Calculated properties

Within r²SCAN, TaInSe<sub>2</sub> (P-6m2, #187) is found to have a formation enthalpy of -0.7 eV per atom. Bi<sub>2</sub>Ag (I4/mcm, #140) was studied in r²SCAN, where its formation enthalpy equals 0.2 eV per atom. Within r²SCAN, AgBe2Zn2P3 (R-3m) is found to have a net magnetization of 0.0 μB per atom. In experiments on RhPb2 (I4/mcm), the superconducting temperature is 2.66 K (C16). RhPb2 (I4/mcm) was studied in anisotropic Eliashberg theory in r2SCAN, where its anisotropic Migdal–Eliashberg critical temperature T<sub>c</sub> calculated with r²SCAN equals 1.3 K.